DFT results

Calculations on La4Sn2Sb in #122 with DFT-r2SCAN yield a net spin moment (with spin-orbit coupling) of 0.45 μB per formula unit.
Calculations on ferroelectric Sn2P2S6 with DFT-HSE06 yield a calculated least direct gap of 2.90 eV, a calculated band gap with spin-orbit coupling of 2.78 eV and a calculated least direct gap with spin-orbit coupling of 2.87 eV.
Calculations on CBrF3 in #14 with DFT-HSE06 yield a calculated band gap of 6.47 eV.
With DFT-r2SCAN, we obtain for Ba2RhAg in #11 a mean Bader basin volume (Ba) of 30.4 Å³, a mean Bader basin volume (Rh) of 33.2 Å³ and a mean Bader basin volume (Ag) of 31.9 Å³.
Calculations on cubic double perovskite Sr2ScTaO6 with DFT-r2SCAN yield an elastic constant (C11) of 338 GPa, an elastic constant (C12) of 84.5 GPa and an elastic constant (C44) of 91.3 GPa.
Calculations on Bi2TiO5 in #15 with DFT-r2SCAN yield a distance to the next valence band of 0.00 eV.
Calculations on Sc2Ru3Zn in R-3m with DFT-r2SCAN yield a mean Bader basin volume (Sc) of 11.2 Å³, a mean Bader basin volume (Ru) of 20.3 Å³ and a mean Bader basin volume (Zn) of 14.1 Å³.
With DFT-r2SCAN, we obtain for Ca2MgRh5B2 in #127 a field gradient Vzz (Ca) of 5.16 ×10²¹ V/m², a field gradient's asymmetry (Ca) of 0.26, a quadrupole coupling size (Ca) of 5.09 MHz, a highest NQR line (Ca) of 1.08 MHz, a field gradient Vzz (Mg) of -0.27 ×10²¹ V/m² and a field gradient's asymmetry (Mg) of 0.00.
With DFT-HSE06, we obtain for BaSn2O2(OH)2 in #11 a calculated least direct gap of 2.93 eV, a calculated band gap with spin-orbit coupling of 2.65 eV and a calculated least direct gap with spin-orbit coupling of 2.93 eV.
With DFT-r2SCAN, we obtain for Mg2MnSc3S8 in #12 an elastic constant (C44) of 23.6 GPa, an elastic constant (C55) of 26.2 GPa, an elastic constant (C66) of 27.5 GPa, an elastic constant (C15) of -11.0 GPa, an elastic constant (C25) of 9.6 GPa and an elastic constant (C35) of 0.6 GPa.
With DFT-r2SCAN, we obtain for CuInZrSe2S in Cmcm a mean Bader charge (Cu) of 0.38 e, a mean Bader charge (In) of 0.75 e, a mean Bader charge (Zr) of 2.03 e, a mean Bader charge (Se) of -1.01 e and a mean Bader charge (S) of -1.13 e.
With DFT-HSE06, we obtain for Pb8Fe3F24 in #2 a calculated band gap of 1.60 eV.